Relaxed structures from a DFT study of an ordered monolayer of the carboxylic acid C3H6O2 (R-COOH → RCOO* + ½ H2, R = ethyl) on bare NiAl(110)

They can include metastable forms, forms that only their symmetry keeps from distorting, and reference structures, such as a clean host or a free molecule. Many lattices were held, and may come from another functional. Learned potentials proposed many of the starting structures, and made any amorphous part.

A slab (8 Al, 3 C, 5 H, 8 Ni and 2 O atoms), relaxed in rev-vdW-DF2 with the first 8 atoms held:
26
Lattice="-2.8575 4.0411 0 -2.8575 -4.0411 0 0 0 30" pbc="T T F"
Ni -2.857 -2.02 1
Al -4.286 0 1
Al -1.429 0 1
Ni -2.857 2.021 1
Al -1.429 -2.021 3.021
Ni -2.857 0 3.021
Ni 0 0 3.021
Al -1.429 2.021 3.021
Ni -2.858 -2.023 5.039
Al -4.284 -0.002 5.028
Al -1.429 -0.003 5.002
Ni -2.856 2.019 5.135
Ni -2.827 -0.035 6.894
Ni -0.028 0.024 6.888
Al -4.278 -2.014 7.375
Al -4.292 1.99 7.378
O -3.982 2.005 9.256
O -1.725 2.138 9.252
C -2.856 2.15 9.851
H -3.063 -3.5 11.078
H -1.76 -0.311 11.23
C -2.887 2.419 11.333
C -0.724 -0.279 11.6
H -1.855 2.42 11.711
H -3.444 1.603 11.825
H -0.739 -0.062 12.679

A slab (8 Al, 3 C, 5 H, 8 Ni and 2 O atoms), relaxed in rev-vdW-DF2 with the first 8 atoms held:
26
Lattice="5.7149 0 0 0 4.0411 0 0 0 30" pbc="T T F"
Al 1.429 0 1
Al 4.286 0 1
Ni 0 2.021 1
Ni 2.857 2.021 1
Ni 0 0 3.021
Ni 2.857 0 3.021
Al 1.429 2.021 3.021
Al 4.286 2.021 3.021
Al 1.437 0.003 5.014
Al 4.279 0.003 5.015
Ni 2.857 2.022 5.048
Ni 0.002 2.024 5.096
Ni 0.004 0.006 6.854
Ni 2.854 0.012 6.908
Al 4.271 2.04 7.341
Al 1.446 2.04 7.367
O 1.127 1.94 9.247
O 4.583 1.93 9.215
C 5.703 1.812 9.82
H 3.95 0.153 11.196
C 5.688 1.459 11.288
H 0.751 0.689 11.43
H 3.578 1.804 11.709
C 4.323 0.999 11.794
H 0.335 2.342 11.847
H 4.387 0.689 12.848

A slab (20 Al, 6 C, 10 H, 20 Ni and 4 O atoms), relaxed in rev-vdW-DF2 with the first 20 atoms held:
60
Lattice="-8.5724 8.0821 0 -2.8575 -4.0411 0 0 0 30" pbc="T T F"
Ni -2.857 -2.02 1
Al -4.286 0 1
Al -1.429 0 1
Ni -8.572 2.021 1
Ni -5.715 2.021 1
Ni -2.858 2.021 1
Al -10.001 4.041 1
Al -7.144 4.041 1
Al -4.286 4.041 1
Ni -8.572 6.062 1
Al -4.286 -2.021 3.021
Al -1.429 -2.021 3.021
Ni -5.715 0 3.021
Ni -2.857 0 3.021
Ni 0 0 3.021
Al -7.144 2.021 3.021
Al -4.286 2.021 3.021
Ni -8.572 4.041 3.021
Ni -5.715 4.041 3.021
Al -7.144 6.062 3.021
Ni -2.854 -2.022 5.03
Al -4.301 -0.004 5.026
Al -1.429 -0.001 5.026
Ni -8.579 2.009 5.036
Ni -5.71 2.025 5.029
Al -9.986 4.04 5.022
Al -7.138 4.035 5.039
Al -4.293 4.041 5.034
Ni -2.867 2.018 5.144
Ni -8.565 6.06 5.142
Ni -5.727 0.017 6.917
Ni -2.878 -0.033 6.89
Ni -8.571 4.012 6.92
Ni -11.405 4.065 6.885
Ni -5.708 4.033 6.953
Al -7.141 2.017 7.198
Al -4.279 -2.039 7.346
Al -1.435 -2.019 7.355
Al -4.311 2.007 7.407
Al -7.118 6.047 7.391
O -4.561 -2.068 9.221
O -9.719 6.205 9.231
O -3.962 2.019 9.287
O -7.46 6.119 9.256
C -8.592 6.253 9.84
C -2.815 2.03 9.855
H -2.668 -3.416 11.006
H -9.701 3.809 11.252
C -8.586 6.553 11.315
H -3.639 -0.967 11.372
H -4.994 0.186 11.419
C -2.743 2.138 11.356
C -10.752 3.858 11.573
H -2.385 1.164 11.737
H -3.757 2.299 11.746
H -9.623 6.56 11.677
C -4.642 -0.79 11.788
H -8.039 5.745 11.83
H -10.782 4.105 12.645
H -4.572 -0.744 12.885

A slab (20 Al, 6 C, 10 H, 20 Ni and 4 O atoms), relaxed in rev-vdW-DF2 with the first 20 atoms held:
60
Lattice="2.8575 8.0821 0 -5.7149 4.0411 0 0 0 30" pbc="T T F"
Ni -2.857 2.021 1
Ni 0 2.021 1
Al -4.286 4.041 1
Al -1.429 4.041 1
Al 1.429 4.041 1
Ni -2.857 6.062 1
Ni 0 6.062 1
Al -1.429 8.082 1
Al 1.429 8.082 1
Ni -2.858 10.103 1
Ni 0 0 3.021
Al -1.429 2.021 3.021
Ni -2.857 4.041 3.021
Ni 0 4.041 3.021
Al -4.286 6.062 3.021
Al -1.429 6.062 3.021
Al 1.429 6.062 3.021
Ni -2.857 8.082 3.021
Ni 0 8.082 3.021
Al -1.429 10.103 3.021
Al -4.296 4.041 5.02
Al -1.42 4.041 5.027
Al 1.426 4.044 5.012
Ni -0.007 6.056 5.027
Al -1.43 8.082 5.029
Al 1.432 8.079 5.015
Ni -2.849 10.108 5.029
Ni 0 2.021 5.079
Ni -2.866 6.068 5.123
Ni 0.005 10.096 5.123
Ni -2.869 4.041 6.871
Ni 0.024 4.033 6.922
Ni -2.872 8.105 6.895
Ni 0.01 8.058 6.894
Ni 2.849 8.086 6.923
Al 1.43 6.064 7.196
Al -1.397 6.052 7.346
Al -1.418 2.028 7.358
Al -4.295 6.051 7.394
Al -1.463 10.103 7.373
O -1.748 2.024 9.224
O -1.692 6.101 9.219
O -1.149 10.054 9.248
O -3.952 6.073 9.264
C -2.81 6.123 9.842
C -0.011 10.054 9.837
C -2.789 6.24 11.345
C 0.001 9.998 11.344
H -0.728 2.279 11.624
H -0.654 6.581 11.614
H -3.088 7.283 11.571
H 1.686 8.648 11.607
H -0.785 9.287 11.65
H -3.203 2.906 11.698
H -1.133 4.882 11.736
H -3.606 5.612 11.737
C -1.498 1.562 11.942
C -1.443 5.908 11.981
H -1.551 1.559 13.041
H -1.501 6 13.076

A slab (20 Al, 6 C, 10 H, 20 Ni and 4 O atoms), relaxed in rev-vdW-DF2 with the first 20 atoms held:
60
Lattice="-8.5724 8.0821 0 -2.8575 -4.0411 0 0 0 30" pbc="T T F"
Ni -2.857 -2.02 1
Al -4.286 0 1
Al -1.429 0 1
Ni -8.572 2.021 1
Ni -5.715 2.021 1
Ni -2.858 2.021 1
Al -10.001 4.041 1
Al -7.144 4.041 1
Al -4.286 4.041 1
Ni -8.572 6.062 1
Al -4.286 -2.021 3.021
Al -1.429 -2.021 3.021
Ni -5.715 0 3.021
Ni -2.857 0 3.021
Ni 0 0 3.021
Al -7.144 2.021 3.021
Al -4.286 2.021 3.021
Ni -8.572 4.041 3.021
Ni -5.715 4.041 3.021
Al -7.144 6.062 3.021
Ni -2.856 -2.022 5.026
Al -4.297 -0.006 5.03
Al -1.432 0 5.015
Ni -8.578 2.014 5.035
Ni -5.704 2.027 5.04
Al -9.99 4.04 5.031
Al -7.137 4.039 5.032
Al -4.293 4.045 5.032
Ni -2.867 2.019 5.143
Ni -8.572 6.063 5.145
Ni -2.865 -4.01 6.884
Ni -5.731 0.018 6.914
Ni -2.86 -0.036 6.892
Ni -8.555 4.023 6.917
Ni -5.716 4.038 6.951
Al -7.146 2.018 7.197
Al -4.282 -2.027 7.359
Al -1.441 -2.031 7.381
Al -4.315 2.007 7.386
Al -7.119 6.063 7.367
O -4.592 -2.042 9.231
O -7.441 6.216 9.231
O -3.995 1.993 9.261
O -9.7 6.168 9.259
C -2.857 2.003 9.848
C -8.564 6.329 9.831
H -0.437 -0.317 11.279
C -8.565 6.75 11.278
C -2.82 2.012 11.355
H -9.354 3.368 11.38
H -3.609 -1.382 11.52
H -4.798 -0.061 11.602
H -2.624 0.971 11.671
H -3.822 2.278 11.722
H -9.283 6.109 11.817
C -4.599 -1.098 11.907
H -6.75 5.75 11.949
C -7.188 6.758 11.934
H -4.578 -1.139 13.006
H -10.116 3.079 12.971
